## (101) surface of α-cristobalite SiO₂ with 4.9 Q³ silanols per nm², reaction O-Pd(acac)* + H2 → O-PdH* + Hacac (co-reactant's ligand exchange; following O-H* + Pd(acac)2 → O-Pd(acac)* + Hacac; the grafted Pd is bonded to one O and one OH of the surface), 1.63 nm² cell
r2SCAN+rVV10 results
zero-point energy correction to the activation barrier from the adsorbed state: 0.03 eV
zero-point vibrational energy (ZPVE) correction to the transition state energy with respect to the isolated reactants: 0.09 eV
ZPE correction to E_ads (before reaction): 0.06 eV
ΔE_ZPE of reaction, separated products minus separated reactants: 0.18 eV

## Ge(100)-(2×1) with one OH and one H per dimer, all OH on the same side of the dimer row, reaction O-H* + SiH2Cl2 → O-SiH2Cl* + HCl (first ligand exchange), 1.28 nm² cell
r2SCAN+rVV10 results
zero-point energy correction to the activation energy from the adsorbed state: -0.01 eV
difference in zero-point energy between the transition state and the separated reactants: 0.04 eV
ΔZPE_ads before reaction: 0.04 eV
ZPE contribution to the overall reaction energy, with reactants and products both at infinite separation: -0.09 eV